Within r²SCAN+rVV10, a substrate-free Hf$_{0.5}$Zr$_{0.5}$O$_{2}$ film with a thickness of 6 cation layers, cut parallel to the (001) plane of the polar Pca21 crystal (polar axis c, Hf and Zr in alternate planes, 1×2 cell, with 2 × (OH⁻ added on the positive face and H⁺ added on the negative face), doped with 1 N for O and 1 F for O per 53 Å² cell, dopants in the middle layers) (remark: not checked against measurements) is found to have a min. F–N dist. of 3.31 Å and a mean change in the vectors of bonds distant from the dopant sites of 0.03 Å.